{"formula": "Mo2C", "sg": "Pbcn", "case": "vacancy-assisted La migration, Mo-site substitution plus Mo vacancy, a < c < b cell convention", "xc": "RPBE on r²SCAN geometries", "remark": "the same calculation in r2SCAN missed its lab check", "activation energy of diffusion at a fixed vacancy concentration [eV]": 1.84}
{"formula": "ScAl3", "sg": "Pm-3m", "case": "vacancy-assisted Sb migration, Al-site substitutional–vacancy pair, vacancy also on the Al site", "xc": "PBEsol on r²SCAN geometries", "remark": "the same calculation in r2SCAN missed its lab check", "activation energy of diffusion at a fixed vacancy concentration [eV]": 0.68}
{"formula": "Al3Ti", "sg": "I4/mmm", "case": "vacancy-assisted Sc migration, Al-site substitutional–vacancy pair, vacancy also on the Al site", "xc": "RPBE on r²SCAN geometries", "remark": "the same calculation in r2SCAN missed its lab check; an upper bound", "activation energy of diffusion at a fixed vacancy concentration [eV]": 0.96}
{"formula": "Mo3Al", "sg": "Pm-3n", "case": "Au migration by the vacancy mechanism, on Mo's site, paired with a vacancy of Mo", "xc": "RPBE on r²SCAN geometries", "remark": "the same calculation in r2SCAN missed its lab check; an upper bound", "activation energy of diffusion at a fixed vacancy concentration [eV]": 2.08}
{"formula": "Mo3Si", "sg": "Pm-3n", "case": "vacancy-assisted Ru migration, Mo-site substitutional–vacancy pair, vacancy also on the Mo site", "xc": "optB86b-vdW on r²SCAN geometries", "remark": "the same calculation in r2SCAN missed its lab check; an upper bound", "activation energy of diffusion at a fixed vacancy concentration [eV]": 2.41}
{"formula": "HfC", "sg": "Fm-3m", "case": "Co migration by the vacancy mechanism, on Hf's site, paired with a vacancy of Hf", "xc": "RPBE on r²SCAN geometries", "remark": "the same calculation in r2SCAN missed its lab check; a lower path may be missing", "activation energy of diffusion at a fixed vacancy concentration [eV]": 2.27}
{"formula": "RuSi", "sg": "Pm-3m", "case": "vacancy-assisted In migration, Si-site substitutional–vacancy pair, vacancy also on the Si site", "xc": "RPBE on r²SCAN geometries", "remark": "the same calculation in r2SCAN missed its lab check", "activation energy of diffusion at a fixed vacancy concentration [eV]": 1.92}
{"formula": "VN", "sg": "P-6m2", "case": "vacancy-assisted Bi migration, V-site substitutional–vacancy pair, vacancy also on the V site", "xc": "RPBE on r²SCAN geometries", "remark": "the same calculation in r2SCAN missed its lab check; a structure wasn't relaxed in its final electronic state", "activation energy of diffusion at a fixed vacancy concentration [eV]": 1.81}
{"formula": "TiN", "sg": "Fm-3m", "case": "vacancy-assisted Sc migration, Ti-site substitutional–vacancy pair, vacancy also on the Ti site", "xc": "RPBE on r²SCAN geometries", "remark": "the same calculation in r2SCAN missed its lab check", "activation energy of diffusion at a fixed vacancy concentration [eV]": 3.57}